DFT results

r²SCAN+rVV10 gives ZnIn2TeS3 (P2/m) (at 300 K) an upper cut-off frequency enclosing 50% of the integrated spectral thermal conductivity κ(ω) of 35 1/cm and an upper cut-off frequency enclosing 90% of the integrated spectral thermal conductivity κ(ω) of 74 1/cm.

r2SCAN meta-GGA predicts that Sc2GeO5 (C2/c) (at T = 300 K) has an upper cut-off frequency enclosing 50% of the integrated spectral thermal conductivity κ(ω) of 67 1/cm and an upper cut-off frequency enclosing 90% of the integrated spectral thermal conductivity κ(ω) of 144 1/cm.

r2SCAN meta-GGA gives GaAlN2 (gallium aluminum nitride) (Pmc2_1) (at T = 300 K) an upper cut-off frequency enclosing 50% of the integrated spectral thermal conductivity κ(ω) of 95 1/cm and an upper cut-off frequency enclosing 90% of the integrated spectral thermal conductivity κ(ω) of 226 1/cm.

r²SCAN+U predicts that Sr6MnIn(BO3)6 (P-1) (at T = 300 K) has an upper cut-off frequency enclosing 50% of the integrated spectral thermal conductivity κ(ω) of 58 1/cm and an upper cut-off frequency enclosing 90% of the integrated spectral thermal conductivity κ(ω) of 137 1/cm.

r²SCAN+U predicts that Co2AlO4 (cobalt aluminum oxide) (Imma) (at T = 600 K) has an upper cut-off frequency enclosing 50% of the integrated spectral thermal conductivity κ(ω) of 110 1/cm and an upper cut-off frequency enclosing 90% of the integrated spectral thermal conductivity κ(ω) of 300 1/cm.

r²SCAN+rVV10 predicts that Y2SiCl2 (P-3m1) (at 300 K) has an upper cut-off frequency enclosing 50% of the integrated spectral thermal conductivity κ(ω) of 73 1/cm and an upper cut-off frequency enclosing 90% of the integrated spectral thermal conductivity κ(ω) of 138 1/cm.

r2SCAN meta-GGA gives lithium barium orthosilicate (P6_3cm) (at T = 300 K) an upper cut-off frequency enclosing 50% of the integrated spectral thermal conductivity κ(ω) of 70 1/cm and an upper cut-off frequency enclosing 90% of the integrated spectral thermal conductivity κ(ω) of 259 1/cm.

r2SCAN meta-GGA gives Mg6MnSe8 (magnesium manganese selenide) (Fm-3m) (at T = 600 K) an upper cut-off frequency enclosing 50% of the integrated spectral thermal conductivity κ(ω) of 56 1/cm and an upper cut-off frequency enclosing 90% of the integrated spectral thermal conductivity κ(ω) of 147 1/cm.

r²SCAN+rVV10 gives CuGaGeTe4 (I-4) (at T = 300 K) an upper cut-off frequency enclosing 50% of the integrated spectral thermal conductivity κ(ω) of 36 1/cm and an upper cut-off frequency enclosing 90% of the integrated spectral thermal conductivity κ(ω) of 68 1/cm.

r2SCAN meta-GGA gives Ca6ZrS8 (calcium zirconium sulfide) (Fm-3m) (at T = 600 K) an upper cut-off frequency enclosing 50% of the integrated spectral thermal conductivity κ(ω) of 66 1/cm and an upper cut-off frequency enclosing 90% of the integrated spectral thermal conductivity κ(ω) of 184 1/cm.

r2SCAN meta-GGA gives indium beta-alumina (InAl11O17) (at T = 300 K) an upper cut-off frequency enclosing 50% of the integrated spectral thermal conductivity κ(ω) of 144 1/cm and an upper cut-off frequency enclosing 90% of the integrated spectral thermal conductivity κ(ω) of 326 1/cm.

r2SCAN meta-GGA predicts that Y2OS2 (P2_1/c) (at T = 600 K) has an upper cut-off frequency enclosing 50% of the integrated spectral thermal conductivity κ(ω) of 55 1/cm and an upper cut-off frequency enclosing 90% of the integrated spectral thermal conductivity κ(ω) of 170 1/cm.

r²SCAN+rVV10 gives BaGa2SiSe6 (P1) (at T = 300 K) an upper cut-off frequency enclosing 50% of the integrated spectral thermal conductivity κ(ω) of 30 1/cm and an upper cut-off frequency enclosing 90% of the integrated spectral thermal conductivity κ(ω) of 97 1/cm.

r2SCAN meta-GGA gives YSb3O9 (P2_1/m) (at T = 300 K) an upper cut-off frequency enclosing 50% of the integrated spectral thermal conductivity κ(ω) of 77 1/cm and an upper cut-off frequency enclosing 90% of the integrated spectral thermal conductivity κ(ω) of 167 1/cm.

r²SCAN+U predicts that Mg2Ni2Ta2O9 (magnesium nickel tantalum oxide) (P-3c1) (at T = 300 K) has an upper cut-off frequency enclosing 50% of the integrated spectral thermal conductivity κ(ω) of 66 1/cm and an upper cut-off frequency enclosing 90% of the integrated spectral thermal conductivity κ(ω) of 118 1/cm.

r2SCAN meta-GGA gives La2Be2O5 (C2/c) (at 600 K) an upper cut-off frequency enclosing 50% of the integrated spectral thermal conductivity κ(ω) of 138 1/cm and an upper cut-off frequency enclosing 90% of the integrated spectral thermal conductivity κ(ω) of 556 1/cm.

r2SCAN meta-GGA gives bcc iron (at T = 300 K) an upper cut-off frequency enclosing 50% of the integrated spectral thermal conductivity κ(ω) of 182 1/cm and an upper cut-off frequency enclosing 90% of the integrated spectral thermal conductivity κ(ω) of 248 1/cm.

r2SCAN meta-GGA gives L12 TaIr3 (Pm-3m) (at T = 600 K) an upper cut-off frequency enclosing 50% of the integrated spectral thermal conductivity κ(ω) of 113 1/cm and an upper cut-off frequency enclosing 90% of the integrated spectral thermal conductivity κ(ω) of 152 1/cm.

r²SCAN+U gives Na4NiTeO6 (P-1) (at T = 600 K) an upper cut-off frequency enclosing 50% of the integrated spectral thermal conductivity κ(ω) of 76 1/cm and an upper cut-off frequency enclosing 90% of the integrated spectral thermal conductivity κ(ω) of 245 1/cm.

r2SCAN meta-GGA predicts that Ba3CaRu2O9 (barium calcium ruthenium oxide) (P-3m1) (at T = 300 K) has an upper cut-off frequency enclosing 50% of the integrated spectral thermal conductivity κ(ω) of 58 1/cm and an upper cut-off frequency enclosing 90% of the integrated spectral thermal conductivity κ(ω) of 220 1/cm.

r²SCAN+rVV10 predicts that SrIrCl6 (C2/c) (at 300 K) has an upper cut-off frequency enclosing 50% of the integrated spectral thermal conductivity κ(ω) of 28 1/cm and an upper cut-off frequency enclosing 90% of the integrated spectral thermal conductivity κ(ω) of 58 1/cm.

r²SCAN+U gives CeH2CP2O6 (C2/m) (at 300 K) an upper cut-off frequency enclosing 50% of the integrated spectral thermal conductivity κ(ω) of 54 1/cm and an upper cut-off frequency enclosing 90% of the integrated spectral thermal conductivity κ(ω) of 141 1/cm.

r²SCAN+rVV10 predicts that bismuthinite (Bi2S3) (Pnma) (at 300 K) has an upper cut-off frequency enclosing 50% of the integrated spectral thermal conductivity κ(ω) of 31 1/cm and an upper cut-off frequency enclosing 90% of the integrated spectral thermal conductivity κ(ω) of 94 1/cm.

r²SCAN+U gives MnFeTi(PO4)3 (R3c) (at T = 600 K) an upper cut-off frequency enclosing 50% of the integrated spectral thermal conductivity κ(ω) of 58 1/cm and an upper cut-off frequency enclosing 90% of the integrated spectral thermal conductivity κ(ω) of 300 1/cm.

r2SCAN meta-GGA gives CdSc2S4 (cadmium scandium sulfide) (Fd-3m) (at T = 600 K) an upper cut-off frequency enclosing 50% of the integrated spectral thermal conductivity κ(ω) of 42 1/cm and an upper cut-off frequency enclosing 90% of the integrated spectral thermal conductivity κ(ω) of 144 1/cm.

r2SCAN meta-GGA gives cubic lithium sulphide (at T = 300 K) an upper cut-off frequency enclosing 50% of the integrated spectral thermal conductivity κ(ω) of 120 1/cm and an upper cut-off frequency enclosing 90% of the integrated spectral thermal conductivity κ(ω) of 306 1/cm.

r²SCAN+rVV10 predicts that Na4HgAs2 (sodium mercury arsenide) (R-3m) (at T = 300 K) has an upper cut-off frequency enclosing 50% of the integrated spectral thermal conductivity κ(ω) of 30 1/cm and an upper cut-off frequency enclosing 90% of the integrated spectral thermal conductivity κ(ω) of 93 1/cm.

r2SCAN meta-GGA predicts that MgHfNi2Bi2 (I-42d) (at 600 K) has an upper cut-off frequency enclosing 50% of the integrated spectral thermal conductivity κ(ω) of 49 1/cm and an upper cut-off frequency enclosing 90% of the integrated spectral thermal conductivity κ(ω) of 94 1/cm.

r²SCAN+rVV10 gives defect chalcopyrite CdAl2Te4 (I-4) (at T = 600 K) an upper cut-off frequency enclosing 50% of the integrated spectral thermal conductivity κ(ω) of 28 1/cm and an upper cut-off frequency enclosing 90% of the integrated spectral thermal conductivity κ(ω) of 67 1/cm.

r2SCAN meta-GGA predicts that Sr2InOsO6 (strontium indium osmium oxide) (P2_1/c) (at T = 300 K) has an upper cut-off frequency enclosing 50% of the integrated spectral thermal conductivity κ(ω) of 60 1/cm and an upper cut-off frequency enclosing 90% of the integrated spectral thermal conductivity κ(ω) of 200 1/cm.

r²SCAN+U gives Mg2TaMoO6 (magnesium tantalum molybdenum oxide) (R3) (at T = 300 K) an upper cut-off frequency enclosing 50% of the integrated spectral thermal conductivity κ(ω) of 67 1/cm and an upper cut-off frequency enclosing 90% of the integrated spectral thermal conductivity κ(ω) of 125 1/cm.

r²SCAN+U predicts that BiMg2FeO6 (R3) (at 300 K) has an upper cut-off frequency enclosing 50% of the integrated spectral thermal conductivity κ(ω) of 59 1/cm and an upper cut-off frequency enclosing 90% of the integrated spectral thermal conductivity κ(ω) of 110 1/cm.